{"compound": "NaMn2Ge2", "space_group": "I4/mmm", "method": "r2SCAN", "largest atomic moment [μB]": 3.75, "magnetisation [T]": 0.00, "size of the spin polarisation at Fermi level [%]": 0.0, "lead of parallel spins over the best other order [meV per magnetic atom]": -165}
{"compound": "Zr3Te2 (zirconium telluride)", "space_group": "I4/mmm", "method": "r²SCAN+D4", "net magnetic moment [μB/atom]": 0.00}
{"compound": "K2NiO2 (potassium nickel oxide)", "space_group": "Immm", "method": "r²SCAN+rVV10", "shear modulus [GPa]": 35, "Young's modulus [GPa]": 91}
{"compound": "chalcopyrite CuFeSe2", "method": "r²SCAN linear response, Monte Carlo", "Néel temperature by linear response [K]": 617}
{"compound": "HgCdAsI2", "space_group": "P21/c", "method": "HSE06", "calculated band gap [eV]": 1.70}
{"compound": "VReF6", "space_group": "R-3", "method": "r²SCAN+U", "volume [Å³/atom]": 13.7}
{"compound": "intermetallic LaGd3Mg2Ni3", "space_group": "Amm2", "method": "r2SCAN", "density [g/cm³]": 6.65, "cohesive energy [eV/atom]": 3.94, "states at Fermi level [per eV per atom]": 0.737}
{"compound": "CaHg2Cl6 (calcium mercury chloride)", "space_group": "Pnnm", "method": "r²SCAN+rVV10", "shear modulus [GPa]": 8, "Young's modulus [GPa]": 22}
{"compound": "intermetallic LaNi3", "space_group": "R-3m", "method": "PBEsol", "net magnetic moment [μB/atom]": 0.00}
{"compound": "LuZrNi2H6 (lutetium zirconium nickel hydride)", "space_group": "Amm2", "method": "r2SCAN", "shear modulus [GPa]": 71, "Young's modulus [GPa]": 181}
{"compound": "HgTa2O6 (mercury tantalum oxide)", "space_group": "P-31m", "method": "HSE06", "calculated least direct gap [eV]": 3.85}
{"compound": "ordered LiI0.5Cl0.5", "space_group": "P3m1", "method": "HSE06", "calculated band gap [eV]": 5.00}